crystal, symmetry, functional, remark, result
NiF2(100) [P42/mnm] with a BaZrN2(001) [P4/nmm] overlayer, -, r²SCAN+rVV10, -, work of separation 0.598 J/m2; smallest cross-interface atomic separation 2.71 Å; interfacial dipole energy -2.59 eV
YNiSb(110) [F-43m] with an Au(111) [Fm-3m] overlayer, -, r²SCAN+rVV10, this method failed a lab check: work of separation, work of separation 2.18 J/m2
Sn2InCo3, "P6/mmm, No. 191", r2SCAN, -, formation energy 0.03 eV/atom
RbGeI3(100) [Pm-3m] with a Ga4GeO8(001) [C2/m] overlayer, -, r²SCAN+rVV10 with HSE06 band edges, -, ΔE_v (film relative to the substrate) -5.35 eV; ΔE_c (film relative to the substrate) -1.46 eV
P42/mnm TaO2(100) on P-3m1 BaMg2P2(0001), -, r²SCAN+rVV10, this method failed a lab check: work of separation, work of separation 0.823 J/m2
CuInSe2(110) [I-42d] with a Ba3As14(010) [P21/c] overlayer, -, r²SCAN+rVV10, -, work of separation 0.437 J/m2; smallest cross-interface atomic separation 2.42 Å; interfacial dipole energy -0.810 eV
Cu2O(111) [Pn-3m] with a Pt2Si3(0001) [P63/mmc] overlayer, -, r²SCAN+rVV10, this method failed a lab check: work of separation, work of separation 2.23 J/m2
ordered CdSe0.2S0.8, "I-4, No. 82", r2SCAN, -, formation energy -0.80 eV/atom
LaCuO2(11-20) [R-3m] with a CaCl2(010) [Pnnm] overlayer, -, r²SCAN+rVV10, -, work of separation 0.849 J/m2; smallest cross-interface atomic separation 2.34 Å; interfacial dipole energy 3.37 eV
P63/m Ba4Ta2O9(10-10) on Pmc21 ScAlN2(010) [wurtzite (10-10)], -, r²SCAN+rVV10, -, work of separation 0.853 J/m2; smallest cross-interface atomic separation 2.05 Å; interfacial dipole energy -0.930 eV
Po(100) [Pm-3m] with an YNi2(100) [Fd-3m] overlayer, -, r²SCAN+rVV10, -, work of separation 2.35 J/m2; smallest cross-interface atomic separation 2.52 Å; work function of the film minus that of the substrate -1.82 eV
"AgGaTe2(101) [I-42d] covered by W(110) [Im-3m], coincidence cell 2", -, r²SCAN+rVV10 with HSE06 band edges, this method failed a lab check: a barrier's change between two metals on one substrate, electron Schottky barrier 0.720 eV; hole Schottky barrier 0.339 eV
Bi2TeO6(010) [Cmce] covered by Nb3Pt(100) [Pm-3n], -, r²SCAN+rVV10 with HSE06 band edges, this method failed a lab check: a barrier's change between two metals on one substrate, electron Schottky barrier 0.730 eV; hole Schottky barrier 2.24 eV
MgS(100) [Fm-3m] with a BeSe(100) [F-43m] overlayer, -, r²SCAN+rVV10, -, work of separation 1.00 J/m2; smallest cross-interface atomic separation 2.10 Å; interfacial dipole energy 1.11 eV
monolayer WS2 on Pb(111), -, r²SCAN+rVV10 with HSE06 band edges, "this method failed a lab check: a barrier's change between two contacts, against spectra", electron Schottky barrier 0.415 eV; hole Schottky barrier 1.65 eV
Ge2Sb2Te5(0001) [P-3m1] with a RuGa2(010) [Fddd] overlayer, -, r²SCAN+rVV10, -, work of separation 1.09 J/m2; smallest cross-interface atomic separation 2.65 Å; interfacial dipole energy 0.614 eV
Ca2V2O7(101) [P-1] with an Y4C5(110) [Pbam] overlayer, -, r²SCAN+rVV10, -, smallest cross-interface atomic separation 2.25 Å; interfacial dipole energy 0.0976 eV
2D heterostructure MoTe2/MoS2, -, r²SCAN+rVV10, -, interface binding energy 17.5 meV/Å²; interlayer spacing 3.63 Å; interface dipole potential step -0.109 eV
BaMg2P2(0001) [P-3m1] with an Au(111) [Fm-3m] overlayer, -, r²SCAN+rVV10, this method failed a lab check: work of separation, work of separation 1.42 J/m2
P63/mmc Ta2AlC(0001) on R-3m RbHoSe2(0001), -, r²SCAN+rVV10, -, smallest cross-interface atomic separation 3.72 Å; interfacial dipole energy 3.26 eV
BaAgSb(10-10) [P63/mmc] with a NaYS2(0001) [R-3m] overlayer, -, r²SCAN+rVV10, -, work of separation 0.503 J/m2; smallest cross-interface atomic separation 2.63 Å; interfacial dipole energy -1.71 eV
Cu2O(111) [Pn-3m] covered by NiSb(0001) [P63/mmc], -, r²SCAN+rVV10 with HSE06 band edges, this method failed a lab check: a barrier's change between two metals on one substrate, electron Schottky barrier 0.947 eV; hole Schottky barrier 1.01 eV
Zr3Si electrode on a-HfO2, -, r2SCAN, a learned potential made the glass, vacuum work function of the separated metal slab 3.35 eV; rigid work of separation 3.27 J/m2
monolayer MoTe2 on Re(10-10), -, r²SCAN+rVV10 with HSE06 band edges, "this method failed a lab check: a barrier's change between two contacts, against spectra", electron Schottky barrier 0.719 eV; hole Schottky barrier 0.657 eV